1. monoclinic HfO₂ (space group P2₁/c, monoclinic), cobalt interstitial, charge 0, spin 1/2, about C1 symmetry, nucleus: Hf with 7 O at 2.06 to 2.28 Å and 1 Co at 2.71 Å, 2.71 Å from the atom with the most spin: r2SCAN on HSE06 geometries (remark: hardly checked against measurements for such a metal; the orbital term is left out, and may be large; the isotropic part lacks core polarization) isotropic hyperfine coupling constant of ¹⁷⁷Hf -2.96 MHz, axial hyperfine constant b of hafnium-177 with A∥ = a + 2b -2.96 MHz